CuZn (#221), shear displacement of 1/2[1-11] across the (110) slip plane by LDA on r²SCAN geometries (remark: not checked against measurements) -> unstable stacking fault energy (relaxed only along the normal) 445 mJ/m², fault energy after the whole slip (relaxed only along the normal) 108 mJ/m²
amorphous InGaZnO4 of low density (5.24 g/cm³), O atom (neighbours Ga at 1.89 Å (which has 4 O), Ga at 1.96 Å (4 O), Ga at 2.01 Å (4 O); 1.77 Å from the defect) at an O vacancy (charge +2; the missing O was bonded to 2 Ga and 1 Zn; nearest metals Ga at 1.8 Å, Ga at 2.0 Å, Zn at 2.3 Å, Zn at 3.0 Å and Zn at 3.7 Å) by LAK ΔSCF on r²SCAN geometries (remark: not checked against measurements; a learned potential made the glass; includes a lasting rearrangement of the glass; without the cell's charged background, about 0.2 eV higher per unit of positive charge) -> core-level O 1s binding-energy shift (relative to its element's mean in the defect-free film) 0.72 eV
planar-constrained layered hexagonal phase of AlN with boron occupying entire c-axis columns at a cation fraction of 8.33%, Al44B4N48 supercell, zero stress by HSE06 on r²SCAN+rVV10 geometries (remark: not checked against measurements) -> energy relative to the wurtzite phase 321.3 meV per formula unit
amorphous Al2O3 with 7.2 OH per nm², dicarbonyl(methylcyclopentadienyl)(nitrosyl)molybdenum adsorbed, 1.11 nm² cell, gas at 10 Pa by transition-state theory on HSE06-D3(BJ)//r²SCAN+rVV10 (remark: not checked against measurements; one patch of a glass that a learned potential made; the slab has a lower form) -> log10 of the equilibrium fractional coverage by the intact molecule, ignoring reactions (250 °C) -3.9
Br-for-Se substitution in a freestanding 1T-phase HfSe2 monolayer by dielectric-dependent range-separated hybrid r²SCAN (remark: a shallow level, mostly set by the cell's size; depends on the cell's size; such values missed their lab check) -> transition level above valence band (+1/0) 1.49 eV, transition level below conduction band (+1/0) 0.57 eV, transition level relative to the vacuum level (+1/0) -5.01 eV
C54 TiSi2(001) / 4 atomic planes of bcc W(110) / C54 TiSi2(001) junction, stacked bottom to top, 4:11:4 surface unit cells, max. strain 2.2%, successive twists of 13° and 13° between close-packed directions, a < b < c setting by r2SCAN (remark: an idealized interface) -> interlayer spacing (between the lower TiSi2 and the W) 2.25 Å, shortest Si-W distance (between the lower TiSi2 and the W) 2.46 Å, shortest Ti-W distance (between the lower TiSi2 and the W) 2.57 Å
aqueous Si-Ge scission with F⁻ as the etching species (SiH2(GeH3)-GeH3 cluster for SiGe), 3 additional explicit water molecules, 1 M etchant, associative mechanism by B3LYP-D4/C-PCM (remark: this method missed its lab check; ωB97M-V's barriers for Ge and SiGe are far above those from measured etch rates) -> Gibbs energy rise at 25 °C (between the two points that set ωB97M-V's barrier) 102.0 kJ/mol
CH4 adsorbed on the N-terminated (10-11) surface of ε-TaN by optB88-vdW//rev-vdW-DF2 (remark: the same calculation in rev-vdW-DF2 missed its lab check on binding energies) -> harmonic free energy of adsorption at 10 Pa (200 °C) 0.52 eV, harmonic free energy of adsorption at 10 Pa (300 °C) 0.72 eV, harmonic free energy of adsorption at 10 Pa (400 °C) 0.91 eV
ZrNi2Si2 (I4/mmm), (110) top surface, current along [1-10], single crystal with fully diffuse surfaces by r²SCAN + a Boltzmann size-effect model (remark: not checked against measurements; its bulk resistivity comes from a calculation that missed its lab check) -> square-wire resistivity at 295 K (5 nm wide) 35.2 μΩ cm, square-wire resistivity at 295 K (10 nm wide) 26.1 μΩ cm, square-wire resistivity at 295 K (20 nm wide) 21.0 μΩ cm
molybdenum (#229), strained along the (110) plane normal, no lateral cell relaxation by r2SCAN -> lowest phonon frequency (over a small supercell's wavevectors without the translations, negative if imaginary, at 15% tensile strain) 2.17 THz, lowest phonon frequency (over a small supercell's wavevectors without the translations, negative if imaginary, at 18% tensile strain) 1.74 THz
polar orthorhombic Pca2₁ Hf0.5Zr0.5O2 with Sr on an Hf site paired with a vacant O site at the 180° domain wall on (010), unchanged tetragonal pattern, no offset of the polar layers, alternating (001) cation layers, defect complex of charge 0 at (0, 0, 0) and (0.25, -0.25, 0.25) in the nonpolar parent's unit cell, 3-coordinated O site, one complex per 53 Å² of domain wall, wall propagating by O shifts within the same cation tetrahedron by r²SCAN+rVV10 (remark: not checked against measurements) -> barrier for the same area of wall without the defect 0.141 eV
perovskite BiAlO3, stress-free, space group R3c, pseudocubic axes a ≤ b ≤ c by PBEsol on r²SCAN+rVV10 geometries (remark: this method missed its lab check) -> optical permittivity along a 6.16, optical permittivity along b 6.16, optical permittivity along c 6.15
a-Ta2O5 with a surface OH coverage of 4.7 per nm², reaction aniline → NHPh* + H* (by N-H scission), 1.27 nm² supercell, gas pressure 10 Pa by transition-state theory on HSE06-D3(BJ)//r²SCAN+rVV10 (remark: r2SCAN+rVV10 missed its lab check on sticking probabilities; one patch of a glass that a learned potential made; the slab has a lower form; with estimated vibrations) -> log10 of the rate constant of the reaction from the adsorbed state in s⁻¹ (250 °C) -0.4
rhodium adatom on the B20 RhSi(100) face terminated by both rhodium and silicon, most stable termination, unreconstructed by PBEsol + transition-state theory with r²SCAN vibrations (remark: the same calculation in r2SCAN missed its lab check on pure metals' adatoms; a lower path may exist) -> log10 of the defect's own diffusion coefficient in cm²/s at 300 °C (along the faster of two perpendicular surface axes) -10.1, log10 of the surface mass-transport diffusivity δD in cm³/s at 100 °C (along the faster of two perpendicular surface axes, stoichiometric crystal) -41.0, log10 of the surface mass-transport diffusivity δD in cm³/s at 300 °C (along the faster of two perpendicular surface axes, stoichiometric crystal) -29.9, log10 of the surface mass-transport diffusivity δD in cm³/s at 400 °C (along the faster of two perpendicular surface axes, stoichiometric crystal) -26.8
gas-phase reaction AlH3(C2H4) → AlH3 + C2H4 by a collision-limit estimate on r²SCAN-D4//PBE0-D3(BJ) (remark: not checked against measurements) -> log10 of an upper bound on the high-pressure rate constant in s⁻¹ (200 °C) 10.4, log10 of an upper bound on the high-pressure rate constant in s⁻¹ (300 °C) 11.4, log10 of an upper bound on the high-pressure rate constant in s⁻¹ (400 °C) 12.0
2H-MoS2 (P63/mmc), Be on Mo's site by r²SCAN+rVV10 -> Bader charge of the Be atom (defect charge 0) 1.67 e, Bader charge of the Be atom (defect charge -1) 1.67 e, Bader charge of the Be atom (defect charge -2) 1.67 e
one Pd atom on free-standing monolayer 1H-MoS2 with three empty S columns about one ring by r²SCAN+rVV10 (remark: this method missed its lab check) -> binding energy (at its deepest site, against the free atom, positive if bound) 4.74 eV, energy relative to the free atom (at the transition state for passing through) -3.27 eV, energy relative to bulk Pd (at its deepest site) -0.30 eV, energy relative to bulk Pd (at the transition state for passing through) 1.17 eV, energy relative to an adatom on the pristine sheet (at its deepest site) -2.09 eV, energy relative to an adatom on the pristine sheet (at the transition state for passing through) -0.62 eV
freestanding ZrO2 membrane with (100) faces and 6 cation layers, derived from the polar oIII polymorph (Pca2_1), polar axis along c, under +1.5% biaxial strain, clean surfaces by r²SCAN on r²SCAN+rVV10 geometries (remark: not checked against measurements) -> energy of the equally strained crystal that it was cut from relative to the bulk monoclinic (P21/c) phase without strain 64.0 meV per cation
amorphous gallium zinc oxide with an atomic Ga:Zn ratio of 5:1, Ga atom (with a share of the trapped electrons; neighbours O at 1.88, 1.93 and 1.94 Å; nearest metal Ga at 2.47 Å; 2.36 Å from the defect) at interstitial H (charge -1; as a hydroxyl; nearest metals Ga at 2.4 Å, Ga at 2.4 Å, Zn at 2.9 Å, Ga at 2.9 Å and Ga at 3.3 Å) by LAK on r²SCAN geometries (remark: such values missed their lab check; a learned potential made the glass; metals trap two of the electrons, and in HSE06 such forms are almost never as stable as charge +1) -> quadrupole coupling C_Q of ⁷¹Ga -27.0 MHz, field-gradient asymmetry η 0.60
chromium–strontium neutral-atom pair in isolation, state: lowest found, energy reference: free atoms by scalar-relativistic PBE0 (remark: not checked against measurements) -> interaction energy (2 Å apart) 2.908 eV, interaction energy (2.2 Å apart) 1.776 eV, interaction energy (2.4 Å apart) 0.810 eV, interaction energy (2.6 Å apart) 0.197 eV, interaction energy (2.8 Å apart) -0.167 eV
free-standing InSe monolayer with Ge at the Se site by HSE06 -> most stable charge with Fermi level in mid gap 0.00 e, highest stable charge 1 e, lowest stable charge -1 e
manganese–silver neutral-atom pair in isolation, state: lowest found, energy reference: free atoms by scalar-relativistic r²SCAN (remark: not checked against measurements) -> interaction energy (0.25 Å apart) 11879.9 eV, interaction energy (0.3 Å apart) 7620.7 eV, interaction energy (0.35 Å apart) 5123.0 eV, interaction energy (0.4 Å apart) 3568.4 eV, interaction energy (0.45 Å apart) 2562.2 eV, interaction energy (0.5 Å apart) 1891.0 eV
amorphous indium gallium oxide with an atomic In:Ga ratio of 2:1, O atom (neighbours Ga at 1.89 Å (which has 4 O), In at 2.16 Å (5 O), In at 2.31 Å (6 O), In at 2.35 Å (6 O); 2.71 Å from the defect) at an O vacancy (charge +1; the missing O was bonded to 1 In and 2 Ga; nearest metals Ga at 2.0 Å, In at 2.1 Å, Ga at 2.6 Å, Ga at 2.9 Å and In at 3.6 Å) by r2SCAN (remark: a learned potential made the glass; the structure isn't a minimum in HSE06; it may ionize in a larger cell; this form is never the stable one in HSE06) -> net s spin on the atom (in its PAW sphere) 0.005 electrons, net p spin on the atom (in its PAW sphere) 0.026 electrons
atomic fluorine incorporated interstitially just below the Si-terminated (111) facet of NiSi2, 2.0 F atoms/nm², lowest-energy site 2.58–5.16 Å below the surface by rev-vdW-DF2 -> largest displacement of a host atom 0.09 Å, strain energy of the host lattice 0.13 eV